With DFT (r2SCAN), we obtain for BaAg2CuV2O8 (P-1) a hole effective mass at 5° from the normal to the bc plane of 7.8 m_e and a hole effective mass m_h* at 2° from [010] of 24 m_e.
With DFT (r2SCAN), we obtain for GaCu3Sc4 (R-3m) an unscreened Drude plasma energy of 4.68 eV, a minimum principal-axis bare plasma energy ħω_p,min of 4.60 eV, a lowest plasmon excitation energy of 13.91 eV, a solar absorptance of an opaque sample of 47 %, a visible light transmission (VLT) through a 10 nm film of 40 % and a hyperbolic bandwidth of 0.00 eV.